Simulation summary

Cu2NiSn (Pmn21), (100) surface, 8.5 Å film by GGA-PBEsol => surface energy γ 1.25 J/m2